Computed values

formula, functional, height of Rh relative to the top atomic plane of the clean surface [Å], off-site displacement of Rh [Å], closest rhodium–ruthenium contact distance [Å], closest rhodium–silicon contact distance [Å], Bader net atomic charge Q(Rh) [e], maximum host-atom displacement Δr_max [Å]
Rh in place of one Si atom 4.2 Å below the Ru/Si-terminated CsCl-type RuSi(110) surface, rev-vdW-DF2, -4.22, 0.00, 2.55, 2.89, -0.18, 0.07